[optB86b-vdW] monoclinic Si₄HBr [P2/m]: net moment = 0.00 μB/atom
[r2SCAN] tetragonal Gd₂RhTl₈ [P4/mmm]: net moment = 0.00 μB/atom